Compound & Symmetry & Method & Result \\
\hline
SrGeRuO₆ & P3̄1c, trigonal & DFT-r2SCAN & separation of the two highest valence bands in the VBM spin channel 0.02 eV \\
FeTi4(PO4)6 & C2 & r2SCAN+U & separation of the two highest valence bands in the VBM spin channel 0.00 eV; separation of the valence-band edges of the two spin channels 0.77 eV \\
IrNiCs₂O₆ & P3̄m1, trigonal & r2SCAN+U & separation of the two highest valence bands in the VBM spin channel 0.00 eV \\
CoBa₂SbO₆ & I4/mmm, tetragonal & r2SCAN+U & separation of the two highest valence bands in the VBM spin channel 0.02 eV \\
Ni3TeO6 & P21/c & r2SCAN+U & separation of the two highest valence bands in the VBM spin channel 0.01 eV \\
CaFe2AmO6 & P21 & r2SCAN+U & separation of the two highest valence bands in the VBM spin channel 0.06 eV \\
Cu₂LiF₄ & P2₁/m, monoclinic & DFT-r2SCAN & separation of the two highest valence bands in the VBM spin channel 0.71 eV \\
HfNi₂K₂Se₄ & P1̄, triclinic & DFT-r2SCAN & separation of the two highest valence bands in the VBM spin channel 0.29 eV \\
C10H14Cl4CoN4 & C2/c & r2SCAN+rVV10 & separation of the two highest valence bands in the VBM spin channel 0.00 eV; separation of the valence-band edges of the two spin channels 0.71 eV \\
VCrPbO₅ & C2/c, monoclinic & r2SCAN+U & separation of the two highest valence bands in the VBM spin channel 0.03 eV \\
Nb₃VP₆O₂₄ & P1, triclinic & r2SCAN+U & separation of the two highest valence bands in the VBM spin channel 0.00 eV; separation of the valence-band edges of the two spin channels 1.93 eV \\
Ti2O3F & Pnnm & r2SCAN+U & separation of the two highest valence bands in the VBM spin channel 0.00 eV \\
Np₂ScTl₃Te₆ & C2/m, monoclinic & r2SCAN+rVV10 & separation of the two highest valence bands in the VBM spin channel 0.34 eV \\
V₂KCs₃Br₉ & C2/m, monoclinic & r2SCAN+U+rVV10 & separation of the two highest valence bands in the VBM spin channel 0.43 eV \\
RhGaNiO₄ & P4₁22, tetragonal & r2SCAN+U & separation of the two highest valence bands in the VBM spin channel 0.06 eV \\
ZrFeBr₇ & Pc, monoclinic & r2SCAN+U+rVV10 & separation of the two highest valence bands in the VBM spin channel 0.00 eV \\